Computed values

When monoclinic Ni2Pd11Sb2 (C2/m) (double counting: fixed, bands: r2scan, kelvin: 600) is calculated with r2SCAN+DMFT at 600 K with a fixed double counting, paramagnetic, the paramagnet's gap by DMFT is 0.0 eV, the paramagnet's largest lasting local moment along one axis by DMFT is 0.75 μB and the largest instantaneous local moment along one axis by DMFT is 1.03 μB.